trigonal InMgSi (P-3m1, trigonal) was studied in DFT (r2SCAN), where its crystal density equals 3.82 g/cc, its formation energy with respect to competing phases equals 109 meV atom⁻¹, its cohesion energy equals 2.92 eV/atom and its DOS at the Fermi level equals 0.19 per eV per atom.
trigonal VCo2O6 (P-31m, trigonal) was studied in DFT (r2SCAN), where its crystal density equals 5.63 g/cc, its formation energy with respect to competing phases equals 82 meV atom⁻¹, its cohesion energy equals 5.09 eV/atom and its DOS at the Fermi level equals 0.56 per eV per atom.
Within r2SCAN+rVV10, the (001) surface of Fr3KPt2BiSb3 (Pmn21) is found to have a specific surface energy of 0.3 J m⁻².
Within DFT (r2SCAN), Ba2MnAlN3 (C2/c) is found to have a formation enthalpy of -1.0 eV/atom.
triclinic Ni2LaNO5 (P1, triclinic) was studied in r2SCAN+U, where its formation enthalpy equals -1.7 eV/atom.
rhombohedral MnMg3O4 (R-3m, rhombohedral) was studied in hybrid DFT (HSE06), where its total magnetic moment per atom equals 0.0 μB/atom.
Within r2SCAN+rVV10, monoclinic VMg2Se4F (Pm, monoclinic) is found to have a volume of 19 Å3/atom.
orthorhombic B6As (Cmcm, orthorhombic) was studied in DFT (r2SCAN), where its total magnetic moment per atom equals 0.0 μB/atom.
cubic BiAlTa6 (F4_132, cubic) was studied in DFT (r2SCAN), where its total magnetic moment per atom equals 0.0 μB/atom.
Within r2SCAN+rVV10, hexagonal BiCuC2O6 (P6_3/mmc, hexagonal) is found to have a volume of 14 Å3/atom.
Within hybrid DFT (HSE06), cubic Mg2Ca2OF6 (Fd-3m, cubic) is found to have a calculated band gap E_g of 5.8 eV.
Within r2SCAN+U, YTi2O5 (C2/c) is found to have a volume of 13 Å3/atom.